DFT results

bare Cu(111), surface Cu atom (bonded to 9 Cu, and to 2 C of the adsorbate; 0.1 Å above the adsorbate-free surface's top heavy atom; one of 2 alike) beside intact adsorbed CpH, coverage 1.14 per nm² by r²SCAN on r²SCAN+rVV10 geometries -> initial-state Bader charge of Cu (no core hole) 0.11 e, Bader charge of Cu with the core hole (hole charge included) 0.59 e